Formula, Space group, Case, Theory, Remark, Surface energy σ [J/m^2]
CuZr₂(110), C2/m, thickness t = 9.0 Å, r²SCAN+D3(BJ)-ATM, doubtful: it includes the strain energy of another functional's geometry, 2.06
dilithium metasilicate(110), Cmc2₁, thickness t = 13.7 Å, DFT (r2SCAN), -, 1.70
InGa2SbAs2, P3m1, "(11-20) surface, 4.2 Å film", SevenNet-0 (machine-learned potential), -, 0.33
LiTiO₂(100), I4₁/amd, thickness t = 10.2 Å, MACE-MPA-0 (machine-learned potential), -, 0.64